DFT results

At the ωB97X-D3(BJ) level, gaseous TeHMe⁻ (doublet, in loosely held pieces, anion of: hydrido(methyl)tellurium) (remark: the ion is at best metastable) shows a closest Te-H distance of 1.661 Å and a r(Te-C) of 4.253 Å.